First-principles data

## Nb<sub>2</sub>MoMn (Fm-3m)
DFT-r2SCAN results
Im ε<sub>inter</sub> at ħω = 3 eV: 25
Im ε<sub>inter</sub> at ħω = 5 eV: 16

## CaZn<sub>10</sub>Al<sub>2</sub> (Fmmm)
DFT-r2SCAN results
Im ε<sub>inter</sub> at ħω = 0.5 eV: 91
Im ε<sub>inter</sub> at ħω = 0.75 eV: 84
Im ε<sub>inter</sub> at ħω = 1 eV: 76
Im ε<sub>inter</sub> at ħω = 1.25 eV: 67
Im ε<sub>inter</sub> at ħω = 1.5 eV: 54
Im ε<sub>inter</sub> at ħω = 2 eV: 38

## Pd<sub>5</sub>Sb (C2/m)
DFT-r2SCAN results
Im ε<sub>inter</sub> at ħω = 0.5 eV: 84
Im ε<sub>inter</sub> at ħω = 0.75 eV: 60
Im ε<sub>inter</sub> at ħω = 1 eV: 45
Im ε<sub>inter</sub> at ħω = 1.25 eV: 37
Im ε<sub>inter</sub> at ħω = 1.5 eV: 26
Im ε<sub>inter</sub> at ħω = 2 eV: 17

## Ca<sub>2</sub>Au<sub>2</sub>Bi (P4/mbm)
r2SCAN+rVV10 results
Im ε<sub>inter</sub> at ħω = 3 eV: 9.3
Im ε<sub>inter</sub> at ħω = 5 eV: 4.4

## In<sub>5</sub>GaSn<sub>2</sub> (Pbam)
DFT-r2SCAN results
Im ε<sub>inter</sub> at ħω = 3 eV: 5.3
Im ε<sub>inter</sub> at ħω = 5 eV: 1.1

## BaGaSn (P6<sub>3</sub>/mmc)
DFT-r2SCAN results
Im ε<sub>inter</sub> at ħω = 0.5 eV: 23
Im ε<sub>inter</sub> at ħω = 0.75 eV: 16
Im ε<sub>inter</sub> at ħω = 1 eV: 15
Im ε<sub>inter</sub> at ħω = 1.25 eV: 14
Im ε<sub>inter</sub> at ħω = 1.5 eV: 15
Im ε<sub>inter</sub> at ħω = 2 eV: 20

## Mn<sub>5</sub>Rh<sub>3</sub> (Cmmm)
DFT-r2SCAN results
Im ε<sub>inter</sub> at ħω = 3 eV: 21
Im ε<sub>inter</sub> at ħω = 5 eV: 7.6

## YbRh<sub>2</sub>Ge<sub>2</sub> (I4/mmm)
DFT-r2SCAN results
Im ε<sub>inter</sub> at ħω = 0.5 eV: 67
Im ε<sub>inter</sub> at ħω = 0.75 eV: 48
Im ε<sub>inter</sub> at ħω = 1 eV: 32
Im ε<sub>inter</sub> at ħω = 1.25 eV: 25
Im ε<sub>inter</sub> at ħω = 1.5 eV: 17
Im ε<sub>inter</sub> at ħω = 2 eV: 17

## DyNiAl<sub>2</sub> (Cmcm)
DFT-r2SCAN results
Im ε<sub>inter</sub> at ħω = 0.5 eV: 38
Im ε<sub>inter</sub> at ħω = 0.75 eV: 22
Im ε<sub>inter</sub> at ħω = 1 eV: 20
Im ε<sub>inter</sub> at ħω = 1.25 eV: 29
Im ε<sub>inter</sub> at ħω = 1.5 eV: 29
Im ε<sub>inter</sub> at ħω = 2 eV: 19

## Y<sub>4</sub>Ni<sub>3</sub>Pt (Pmm2)
DFT-r2SCAN results
Im ε<sub>inter</sub> at ħω = 3 eV: 11
Im ε<sub>inter</sub> at ħω = 5 eV: 5.8

## YScAg<sub>2</sub> (P4/mmm)
DFT-r2SCAN results
Im ε<sub>inter</sub> at ħω = 0.5 eV: 86
Im ε<sub>inter</sub> at ħω = 0.75 eV: 45
Im ε<sub>inter</sub> at ħω = 1 eV: 15
Im ε<sub>inter</sub> at ħω = 1.25 eV: 8.6
Im ε<sub>inter</sub> at ħω = 1.5 eV: 7.8
Im ε<sub>inter</sub> at ħω = 2 eV: 6.8

## VZnAl<sub>2</sub> (P4/mmm)
DFT-r2SCAN results
Im ε<sub>inter</sub> at ħω = 0.5 eV: 45
Im ε<sub>inter</sub> at ħω = 0.75 eV: 25
Im ε<sub>inter</sub> at ħω = 1 eV: 25
Im ε<sub>inter</sub> at ħω = 1.25 eV: 31
Im ε<sub>inter</sub> at ħω = 1.5 eV: 23
Im ε<sub>inter</sub> at ħω = 2 eV: 20